Simulation summary

formula & symmetry & case & expt. & functional & remark & result \\
\hline
aluminum boride Al$_7$B$_{18}$ & P6/mmm, no. 191 & - & - & r²SCAN & - & E$_f$ -0.01 eV atom⁻¹ \\
spinel CuAl$_5$S$_8$ & - & temperature: 300 & - & r²SCAN & - & max. principal κ$_L$ (300 K, BTE, r2SCAN) 7.90 W/m·K; isotopically pure average lattice thermal conductivity at room temperature (r2SCAN, BTE) 7.93 W/m·K; four-phonon contribution to the total scattering rate of heat-carrying phonons at room temperature (BTE, r2SCAN) 5.8 %; thermal-conductivity-weighted median phonon mean free path at room temperature from r2SCAN BTE calculations 93.0 nm; κ$_{lat}$ along the a axis at room temperature from the phonon Boltzmann equation in r2SCAN 7.90 W/m·K; phonon thermal conductivity along b at room temperature from r²SCAN Boltzmann transport calculations 7.90 W/m·K \\
Gd-Fe-Ni compound GdFeNi$_4$ & P6/mmm, no. 191 & - & - & r²SCAN & - & net magnetization 0.47 Bohr magnetons per atom \\
magnesium nickel oxide MgNiO$_2$ & R$\bar{3}$m, no. 166 & - & - & r2SCANh & - & maximum local moment m$_{max}$ 1.69 μ_B; magnetization 0.00 T; FM stabilisation energy against the most favourable competing order -3 meV per magnetic atom \\
lithium copper vanadium selenide LiCu$_2$VSe$_4$ & P$\bar{4}$2m, no. 111 & temperature: 300 & - & Boltzmann equation in PET-MAD, on a structure that the potential relaxed and DFT didn't & - & off-diagonal fraction κ$_{OD}$/κ$_L$ at room temperature (phonon Boltzmann transport, MLFF) 1.02 %; τ$_{4ph}$⁻¹/τ$_{tot}$⁻¹ for heat-carrying phonons at room temperature (machine-learned potential, Boltzmann equation) 16.2 %; phonon mean-free-path at a normalised accumulated thermal conductivity of 0.5 at room temperature (Peierls–Boltzmann equation, ML interatomic potential) 75.1 nm; κ$_{ph}$(300 K) along a from Boltzmann transport with a machine-learned force field 7.25 W/m·K; BTE-calculated LTC along the b axis at room temperature using a machine-learning force field (MLFF) 7.25 W/m·K; lattice thermal conductivity along the c axis at room temperature (BTE, MLIP) 2.33 W/m·K \\
SrBiScHfO$_6$ & Pc, no. 7 & - & - & r²SCAN & - & incompressibility 110 GPa \\
Ga$_2$SiPo & I$\bar{4}$2d, no. 122 & start: r²SCAN, carriers: holes & - & G₀W₀@r2SCAN, with spin-orbit coupling where it matters, at 300 K & - & DOS mass of holes m$_{dh}$ from G0W0 quasiparticle bands 0.25 m₀ \\
double perovskite Ba$_2$ScSbO$_6$ & - & - & - & r²SCAN & - & percentage of the positive CTE contribution offset by negative-Grüneisen modes at room temperature (r2SCAN) 0.00 %; orientationally averaged coefficient of linear thermal expansion α$_L$ at room temperature from fully quasiharmonic r²SCAN calculations 9.1 10⁻⁶/K \\
Rb2Si2O5 & C2/c & - & Rb2Si2O5 (amorphous): shear modulus = 13.9 GPa & GGA-PBEsol & - & modulus of rigidity (G) 12 GPa; elastic modulus (E) 32 GPa \\
platinum thorium sulfide Pt$_2$ThS$_4$ & I4$_1$/a, no. 88 & - & - & r2SCAN with the gap of HSE06, with independent particles & - & film extinction coefficient at 248 nm 1.46; optical constant n of the film at a wavelength of 248 nm 2.82 \\
Ti$_8$NbGa$_2$SbH$_3$ & P4/mmm, no. 123 & - & - & r²SCAN & the magnetic order is undecided & maximum local moment m$_{max}$ 0.23 μ_B; magnetization 0.11 T; absolute spin polarisation at the Fermi level 4 %; FM stabilisation energy against the most favourable competing order 3 meV per magnetic atom \\
AlWSi$_2$ON$_4$F & R3m, no. 160 & - & - & r²SCAN & - & net magnetization 0.00 Bohr magnetons per atom \\